Q: What does r2SCAN+rVV10 give for the (010) facet of SmBr<sub>3</sub> (Cmcm) (remark: 4f levels left out)?
A: The E<sub>vac</sub> − E<sub>VBM</sub> is 7.12 eV.

Task: estimate the PET-MAD result for Ta<sub>5</sub>Al<sub>3</sub>C (P6<sub>3</sub>/mcm) (temperature: 1600).
Answer: spread in axial thermal expansivity (largest minus smallest) from 300 to 1600 K, by molecular dynamics with a foundation-model potential 5.1 ×10⁻⁶ K⁻¹

Q: What does r2SCAN meta-GGA give for the (110) facet of CaSc<sub>2</sub>O<sub>4</sub> (Cmcm)?
A: The γ<sub>surf</sub> is 1.38 J/m2.

Task: estimate the r2SCAN meta-GGA result for TiTa2Se4 (C2/m).
Answer: K<sub>0</sub> 92 GPa

Q: What does HSE06 hybrid DFT give for Cd<sub>2</sub>GeO<sub>4</sub> (Pnma)?
A: The theoretical smallest direct band-gap energy E<sub>g</sub>,dir is 3.08 eV.

Q: What does HSE06 hybrid DFT give for Pb<sub>4</sub>SeS<sub>3</sub> (R-3m)?
A: The theoretical bandgap is 0.78 eV.

Task: estimate the r2SCAN meta-GGA result for Hf<sub>4</sub>AlSi (I422).
Answer: elongation of the Wulff polyhedron 1, flatness of the equilibrium crystal shape 1.026, mean surface energy of the equilibrium morphology 2.15 J/m2, E<sub>f</sub> of a 5 nm nanoparticle -0.235 eV atom⁻¹ and sphericity of the Wulff shape 0.96

Q: What does r2SCAN meta-GGA give for Fe<sub>3</sub>Pt<sub>7</sub> (C2/m)?
A: The mean energy for a set of vacant lattice sites is 1.11 eV.

Task: estimate the HSE06 hybrid DFT result for MgBeS2 (I-42d).
Answer: theoretical smallest direct band-gap energy E<sub>g</sub>,dir 4.16 eV, ρ 2.24 g/cm³ and E<sub>compound</sub> − E<sub>competing</sub> phases 59 meV atom⁻¹

Q: What does r2SCAN+U give for thortveitite-type Mn<sub>2</sub>P<sub>2</sub>O<sub>7</sub>?
A: The rigidity modulus is 53 GPa and the elastic modulus (E) is 139 GPa.

Q: What does HSE06 hybrid DFT give for K2AgAs (Cmcm)?
A: The enthalpy of formation is -0.44 eV atom⁻¹.

Q: What does r2SCAN meta-GGA give for La<sub>4</sub>Pt<sub>2</sub>Bi (Cmcm)?
A: The ρ is 8.50 g/cm³, the E<sub>compound</sub> − E<sub>competing</sub> phases is 33 meV atom⁻¹, the cohesive energy per atom is 5.30 eV atom⁻¹ and the density of states at the Fermi level is 0.66 per eV per atom.

Q: What does r2SCAN, against HSE06's band edges give for interstitial Ca in Sr2Hf3O8 (C2/m)?
A: The depth of the defect's deepest level from the nearer band edge is 0.89 eV.

Task: estimate the QSGW with the vertex result for Hg<sub>2</sub>ZnTe<sub>3</sub> (Cc).
Answer: fundamental gap from vertex-corrected quasiparticle self-consistent GW 0.80 eV and minimum direct band gap from QSGW with vertex corrections 0.80 eV

Q: What does r2SCAN meta-GGA give for GaTi3N2 (P63/mmc)?
A: The elongation of the Wulff polyhedron is 1.47, the flatness of the equilibrium crystal shape is 1, the percentage of total facet area from the dominant form in the equilibrium morphology is 45 %, the mean surface energy of the equilibrium morphology is 1.94 J/m2, the E<sub>f</sub> of a 5 nm nanoparticle is -1.338 eV atom⁻¹ and the sphericity of the Wulff shape is 0.92.

Q: What does a calculation of effective masses (r2SCAN on HSE06's structure, without spin-orbit coupling) give for CdZn<sub>7</sub>Se<sub>8</sub> (F-43m)?
A: The VB1–VB2 splitting at the VBM is 0.00 eV.

Q: What does r2SCAN meta-GGA give for La<sub>2</sub>Zn<sub>6</sub>Si<sub>3</sub> (P-62m)?
A: The ρ is 6.14 g/cm³, the E<sub>compound</sub> − E<sub>competing</sub> phases is -12 meV atom⁻¹, the cohesive energy per atom is 3.27 eV atom⁻¹ and the density of states at the Fermi level is 0.10 per eV per atom.

Task: estimate the r2SCAN meta-GGA result for BaLaZnRuO6 (P1).
Answer: ρ 6.99 g/cm³, E<sub>compound</sub> − E<sub>competing</sub> phases 20 meV atom⁻¹ and cohesive energy per atom 5.43 eV atom⁻¹

Q: What does r2SCAN+rVV10 give for CuSbS (Pnma)?
A: The rigidity modulus is 27 GPa and the elastic modulus (E) is 70 GPa.

Q: What does r2SCAN meta-GGA give for the (112) facet of Ca<sub>2</sub>Pd<sub>3</sub> (Immm)?
A: The workfunction is 3.49 eV.

As measured, PtO (P42/mmc) has a formation enthalpy of -71.2 kJ/mol (298 K).
Task: estimate the r2SCAN meta-GGA result for PtS-type PtO.
Answer: enthalpy of formation -0.40 eV atom⁻¹

Task: estimate the r2SCAN+rVV10 result for the (201) facet of La<sub>5</sub>RuPb<sub>2</sub> (Pbam).
Answer: γ<sub>surf</sub> 0.88 J/m2

Task: estimate the r2SCAN meta-GGA result for Sc<sub>6</sub>GeTe<sub>5</sub> (P-62m).
Answer: net spin moment 0.00 μ_B/atom

Task: estimate the r2SCAN meta-GGA result for Pd<sub>3</sub>Bi<sub>2</sub>As (Cmc2<sub>1</sub>).
Answer: atomic volume 20.5 Å³/atom

Task: estimate the r2SCAN meta-GGA result for Ni<sub>3</sub>RhSi<sub>4</sub> (Pm).
Answer: ρ 6.52 g/cm³, E<sub>compound</sub> − E<sub>competing</sub> phases 4 meV atom⁻¹, cohesive energy per atom 5.32 eV atom⁻¹ and density of states at the Fermi level 0.24 per eV per atom

Task: estimate the r2SCAN+rVV10 result for Cu<sub>3</sub>Sn<sub>3</sub>S<sub>8</sub> (R-3m).
Answer: atomic volume 19.5 Å³/atom

Q: What does RPBE give for the (001) facet of FeB-type HfSi (slab: large)?
A: The H adsorption energy (RPBE) is -0.038 eV.

Task: estimate the r2SCAN+rVV10 result for GaZr<sub>3</sub>N<sub>4</sub> (Pm-3m).
Answer: rigidity modulus 123 GPa and elastic modulus (E) 316 GPa

Task: estimate the r2SCANh result for Ba<sub>15</sub>Zr<sub>12</sub>Ti<sub>4</sub>SnO<sub>48</sub> (R3m).
Answer: atomic volume 14.3 Å³/atom

Task: estimate the r2SCAN+rVV10 result for the Zn<sub>i</sub> defect in Mg<sub>4</sub>Te<sub>3</sub>S (Pmm2).
Answer: Zn–host binding energy for a single guest atom -1.76 eV, single-Zn insertion potential -0.88 V, relaxation volume Ω<sub>rel</sub> of an interstitial zinc atom 13.3 Å3 and total magnetic moment of the cell with one extra Zn atom relative to the pristine cell 0.00 μB

Q: What does r2SCAN+rVV10 give for TlSc4S6 (Cmcm)?
A: The ρ is 4.20 g/cm³, the E<sub>compound</sub> − E<sub>competing</sub> phases is 80 meV atom⁻¹, the cohesive energy per atom is 5.36 eV atom⁻¹ and the density of states at the Fermi level is 0.26 per eV per atom.

Q: What does HSE06 hybrid DFT give for ReC4O4Cl (P21/c)?
A: The theoretical bandgap is 3.77 eV.